First-principles data

Crystal & Symmetry & experiment & Method & Bulk modulus [GPa] \\
\hline
nickel & - & bulk modulus 186 GPa (fcc) & SevenNet-l3i5 (machine-learned potential) & 216 \\
CsCl-type LaHg & - & - & r2SCAN & 55 \\
Pt$_{2}$Pd$_{2}$GeSn & #47 & - & SevenNet-l3i5 (machine-learned potential) & 120 \\
WV$_{3}$C$_{4}$ & #164 & - & PET-MAD-S 1.6 (machine-learned potential) & 257 \\
Pb3ZrTi2O9 & P4mm & - & MACE-MPA-0 (machine-learned potential) & 63 \\
ordered GaP$_{0.75}$As$_{0.25}$ & #38 & - & GFN1-xTB (tight binding) & 66 \\
Ni$_{3}$Ag$_{3}$Sn$_{2}$ & #115 & - & PET-OMat-S (machine-learned potential) & 114 \\
ordered In$_{0.5}$Ga$_{0.5}$P & #115 & - & PBE & 67 \\